Calculated properties

At the HSE06 on r2SCAN geometries level, an O atom (bonded to 1 In, 1 Ga and 2 Zn; 3.14 Å from the defect) at an O vacancy holding two H (charge +2; as one H on metal and a hydroxyl; the missing O was bonded to 2 In, 1 Ga and 1 Zn; nearest metals Ga at 1.9 Å, Zn at 2.1 Å, In at 2.3 Å, In at 2.5 Å and Zn at 3.3 Å) in amorphous InGaZnO4 generated with a cooling rate of 3 K/ps (remark: such values missed their lab check; a learned potential made the glass) shows a quadrupole coupling C_Q of ¹⁷O of -3.63 MHz.